First-principles data

With DFT-r2SCAN, we obtain for an O atom (bonded to 4 Zn; 2.70 Å from the defect) at an O vacancy holding one H (charge +1; as H on metal; the missing O was bonded to 2 In and 1 Zn; nearest metals In at 2.1 Å, Zn at 2.5 Å, In at 2.6 Å, Zn at 2.9 Å and Zn at 3.7 Å) in amorphous InGaZnO4 of low density (4.75 g/cm³) (remark: such values missed their lab check; a learned potential made the glass) a quadrupole coupling C_Q of ¹⁷O of 2.32 MHz and a field-gradient asymmetry η of 0.61.
Calculations on Al incorporated on the Hf sublattice in monoclinic HfO$_2$ (P2$_1$/c, No. 14) (charge 0, spin 1/2, about C1 symmetry, nucleus: O with 1 Al at 1.85 Å and 2 Hf at 2.03 to 2.13 Å, 2.65 Å from the atom with the most spin) with DFT-HSE06 (remark: a lower, rearranged state exists) yield an isotropic ¹⁷O hyperfine coupling a of -6.99 MHz, an axial ¹⁷O hyperfine coupling b (A∥ = a + 2b) of -6.14 MHz, a quadrupole coupling eQVzz/h of ¹⁷O of -1.11 MHz, a field-gradient asymmetry η of 0.45, a net spin on the atom (in its Voronoi cell) of 0.033 electrons and a net s spin on the atom (in its PAW sphere) of 0.001 electrons.
Calculations on a C atom (in a molecule with no bond to the surface; bonded to 3 H and O) of intact adsorbed Hf(MeCp)2Me(OMe) on amorphous SiO$_2$ with 4.1 OH groups/nm² (adsorption density 0.69 nm⁻²) with r2SCAN ΔSCF on r2SCAN+rVV10 geometries (remark: its lab check passed, but had no case like this; one small patch, and a learned potential made the glass; the surface is metastable, as it has a lower form) yield a core-level C 1s binding energy (from the vacuum level of the adsorbate-free surface, calibrated to one measured line) of 291.86 eV.
Calculations on S solute atom at an Ru lattice site, coherent TB on (10$\bar{1}$1), in Ru (P6$_3$/mmc, No. 194) with DFT-r2SCAN yield a Bader charge of S (on the tighter site in the fault plane) of -0.61 e, a distance from S to its nearest atom (on the tighter site in the fault plane) of 2.384 Å, a Bader charge of S (far from the fault) of -0.56 e, a distance from S to its nearest atom (far from the fault) of 2.334 Å and a relaxation volume (far from the fault) of 1.5 Å³.
Calculations on the etch step (*Si)2(*SiH)Si(OH) + HF(g) + HF(g) → (*Si)2(*SiH)SiF + HF(g) + H2O(g) (HF replacing OH, with a second HF as the proton's relay) on Si(100) 2×1 with each dimer OH-capped on one atom and H-capped on the other, the OH-capped atoms all on the same side of the row (A = 1.18 nm² per surface cell) with ωB97M-V//r2SCAN+rVV10 (remark: r2SCAN+rVV10 missed its lab check on barriers; a barrierless path may exist; a higher saddle may lie on the way; the saddle covers only a later part of the step) yield an activation barrier (from the adsorbed state) of 0.42 eV, a transition-state energy (relative to the separated reactants) of -0.60 eV and an overall barrier (largest rise from any state to a later one, desorption included) of 0.85 eV.